{"formula": "TlBiS2", "sg": "#166", "observed": "band gap = 0.4 eV", "xc": "HSE06 hybrid DFT", "calculated energy gap [eV]": 0.84}
{"formula": "ordered Sn0.25Ge0.75O2", "sg": "#71", "case": "substitutional Rh impurity at the Sn site", "xc": "r²SCAN, against HSE06's band edges", "donor level below the CBM [eV]": 2.06, "acceptor energy level EA measured from the top of the valence band [eV]": 2.46, "deepest defect transition level, from the nearer of the VBM and CBM [eV]": 1.22}
{"formula": "PtIn", "sg": "#194", "xc": "r2SCAN meta-GGA", "formation energy per atom [eV atom⁻¹]": -0.63}
{"formula": "Ti3Zn2N", "sg": "#213", "xc": "r2SCAN meta-GGA", "bulk modulus K [GPa]": 155}
{"formula": "CaMoO3", "sg": "Pnma", "observed": "density = 5.171 g/cm³ (perovskite type, X-ray cell volume)", "xc": "r2SCAN meta-GGA", "density [g/cm3]": 5.16, "E_hull (compound itself excluded from the hull) [meV atom⁻¹]": 35, "atomisation energy per atom [eV atom⁻¹]": 5.86}
{"formula": "ScZr5N6(131) surface", "sg": "#12", "xc": "r2SCAN meta-GGA", "γ_surf [J/m2]": 1.59}
{"formula": "Ca2Ga2GeO7", "sg": "#4", "case": "neutral O vacancy, μ_O at the O-rich limit", "xc": "r²SCAN+rVV10", "E_f [eV]": 3.39}
{"formula": "Zr3AlC", "sg": "#63", "xc": "DFT (PBEsol)", "bulk modulus K [GPa]": 131}